Q: What does PBE0-D3(BJ)//ωB97X-D3(BJ) give for the gas-phase dissociative ionization e⁻ + TiH(vinyl)3 → TiH(vinyl)2 + C2H3⁺ + 2 e⁻ (remark: not checked against measurements)?
A: The E_th (thermochemical, 0 K) is 11.43 eV.